According to PBEsol, Sc2MnCuSi4 in Amm2 (-2.4% biaxial strain in the (001) plane) has a mean atomic volume of 13.7 Å³ per atom.
According to PET-MAD-S 1.6 (machine-learned potential), Zn₃Ga₂Se₆ in R3 has a mean atomic volume of 24.0 Å³ per atom.